Calculated properties

Task: estimate the DFT-r2SCAN result for an In atom (bonded to 5 O and 1 H; to 6 O without the defect; 2.13 Å from the defect) at an O vacancy holding one H (charge +1; as H on metal; the missing O was bonded to 3 In; nearest metals In at 2.1 Å, In at 2.1 Å, In at 2.2 Å, Zn at 2.9 Å and Ga at 3.4 Å) in amorphous InGaZnO$_{4}$ cooled from the melt at 3 K/ps (remark: not checked against measurements; a learned potential made the glass; without the cell's charged background, about 0.2 eV higher per unit of positive charge; with the core hole its sign may differ).
Answer: initial-state In 1s binding-energy shift (relative to its element's mean in the defect-free film) 0.28 eV and initial-state In 1s binding-energy shift (relative to the same atom without the defect) 0.67 eV